Task: estimate the r²SCAN+rVV10 result for Ta3Mn (Cmmm, No. 65).
Answer: volume 16.1 Å³/atom